Computed values

CaRuRhAs2 [I-4m2]
functional: r²SCAN
calcium electric field gradient (V_zz): -1.19 ×10²¹ V/m²
Ca quadrupolar asymmetry parameter η_Q: 0.00
absolute value of the nuclear quadrupole coupling constant of calcium: 1.17 MHz
max. NQR freq. (Ca): 0.251 MHz
rhodium electric field gradient (V_zz): 1.66 ×10²¹ V/m²
Rh quadrupolar asymmetry parameter η_Q: 0.00

tetragonal Al5 Ni2 Ta1 Ti2 [P4/mbm]
functional: r²SCAN
titanium electric field gradient (V_zz): 3.67 ×10²¹ V/m²
Ti quadrupolar asymmetry parameter η_Q: 0.76
absolute value of the nuclear quadrupole coupling constant of titanium: 21.9 MHz
max. NQR freq. (Ti): 4.40 MHz
tantalum electric field gradient (V_zz): 5.25 ×10²¹ V/m²
Ta quadrupolar asymmetry parameter η_Q: 0.00

Sc3Si2 [P4/mbm]
functional: r²SCAN
silicon electric field gradient (V_zz): 2.58 ×10²¹ V/m²
Si quadrupolar asymmetry parameter η_Q: 0.39

orthorhombic Ag1 La2 Rb1 S4 [Cmcm]
functional: r2SCAN+rVV10
lanthanum electric field gradient (V_zz): 3.49 ×10²¹ V/m²
La quadrupolar asymmetry parameter η_Q: 0.10
absolute value of the nuclear quadrupole coupling constant of lanthanum: 17.4 MHz
max. NQR freq. (La): 3.72 MHz

orthorhombic Ir3 Li1 [Imm2]
functional: r²SCAN
lithium electric field gradient (V_zz): 0.12 ×10²¹ V/m²
Li quadrupolar asymmetry parameter η_Q: 0.05
absolute value of the nuclear quadrupole coupling constant of lithium: 0.113 MHz
max. NQR freq. (Li): 0.056 MHz

triclinic Ca2 Mo1 N3 [P-1]
functional: r²SCAN
molybdenum electric field gradient (V_zz): -10.7 ×10²¹ V/m²
Mo quadrupolar asymmetry parameter η_Q: 0.41
absolute value of the nuclear quadrupole coupling constant of molybdenum: 5.71 MHz
max. NQR freq. (Mo): 1.66 MHz

YMgSi [Pnma]
functional: r²SCAN
silicon electric field gradient (V_zz): 3.01 ×10²¹ V/m²
Si quadrupolar asymmetry parameter η_Q: 0.05

rhombohedral Cs1 Hg2 I6 U1 [R-3]
functional: r2SCAN+U
cesium electric field gradient (V_zz): 0.96 ×10²¹ V/m²
Cs quadrupolar asymmetry parameter η_Q: 0.00
absolute value of the nuclear quadrupole coupling constant of cesium: 0.080 MHz
max. NQR freq. (Cs): 0.017 MHz
iodine electric field gradient (V_zz): 19.4 ×10²¹ V/m²
I quadrupolar asymmetry parameter η_Q: 0.04

tetragonal Pd6 Te1 V1 [P4/mmm]
functional: r²SCAN
vanadium electric field gradient (V_zz): -2.80 ×10²¹ V/m²
V quadrupolar asymmetry parameter η_Q: 0.00
absolute value of the nuclear quadrupole coupling constant of vanadium: 3.52 MHz
max. NQR freq. (V): 0.755 MHz
tellurium electric field gradient (V_zz): 7.84 ×10²¹ V/m²
Te quadrupolar asymmetry parameter η_Q: 0.00

BaMg2IrGa [P4/mmm]
functional: r²SCAN
barium electric field gradient (V_zz): -0.65 ×10²¹ V/m²
Ba quadrupolar asymmetry parameter η_Q: 0.00
absolute value of the nuclear quadrupole coupling constant of barium: 3.69 MHz
max. NQR freq. (Ba): 1.84 MHz
magnesium electric field gradient (V_zz): -4.91 ×10²¹ V/m²
Mg quadrupolar asymmetry parameter η_Q: 0.27

rhombohedral F12 Fr2 Mo3 Na1 [R-3m]
functional: r2SCAN+U
molybdenum electric field gradient (V_zz): -10.9 ×10²¹ V/m²
Mo quadrupolar asymmetry parameter η_Q: 0.30
absolute value of the nuclear quadrupole coupling constant of molybdenum: 5.82 MHz
max. NQR freq. (Mo): 1.72 MHz

monoclinic Cr1 La2 S6 V1 [P21/c]
functional: r²SCAN
lanthanum electric field gradient (V_zz): -5.89 ×10²¹ V/m²
La quadrupolar asymmetry parameter η_Q: 0.62
absolute value of the nuclear quadrupole coupling constant of lanthanum: 29.3 MHz
max. NQR freq. (La): 6.03 MHz
chromium electric field gradient (V_zz): 2.06 ×10²¹ V/m²
Cr quadrupolar asymmetry parameter η_Q: 0.41

tetragonal B2 La1 N1 Rh2 [I4/mmm]
functional: r²SCAN
boron electric field gradient (V_zz): -0.94 ×10²¹ V/m²
B quadrupolar asymmetry parameter η_Q: 0.00
absolute value of the nuclear quadrupole coupling constant of boron: 0.927 MHz
max. NQR freq. (B): 0.463 MHz
nitrogen electric field gradient (V_zz): 0.61 ×10²¹ V/m²
N quadrupolar asymmetry parameter η_Q: 0.00

monoclinic P3 S2 Sb1 Y6 [C2/m]
functional: r²SCAN
antimony electric field gradient (V_zz): 1.87 ×10²¹ V/m²
Sb quadrupolar asymmetry parameter η_Q: 0.39
absolute value of the nuclear quadrupole coupling constant of antimony: 24.5 MHz
max. NQR freq. (Sb): 7.14 MHz
sulfur electric field gradient (V_zz): -0.65 ×10²¹ V/m²
S quadrupolar asymmetry parameter η_Q: 0.41

tetragonal P1 Rh2 Si1 Sr1 [I4mm]
functional: r²SCAN
silicon electric field gradient (V_zz): 3.18 ×10²¹ V/m²
Si quadrupolar asymmetry parameter η_Q: 0.00
phosphorus electric field gradient (V_zz): 2.51 ×10²¹ V/m²
P quadrupolar asymmetry parameter η_Q: 0.00

tetragonal Ag3 F8 K2 [P4/mmm]
functional: r²SCAN
potassium electric field gradient (V_zz): -0.09 ×10²¹ V/m²
K quadrupolar asymmetry parameter η_Q: 0.00
absolute value of the nuclear quadrupole coupling constant of potassium: 0.138 MHz
max. NQR freq. (K): 0.069 MHz